Formula, Symmetry, Method, Magnetic moment per atom [μ_B/atom]
Ba2FeNbO6, "P4/mmm, No. 123", GGA-PBEsol, 0.39